Computed values

Zr8Pt2In3Ga3 in I4/mmm | PBEsol | formation enthalpy: -0.58 eV per atom